orthorhombic InAl3AsP3 [Amm2, orthorhombic] by DFT-PBEsol -> heat of formation -0.43 eV atom⁻¹
YNi2B2C [I4/mmm] by hybrid DFT (HSE06) -> calculated Eg 0.00 eV [lab value: band gap 0 eV (a metal, no gap)]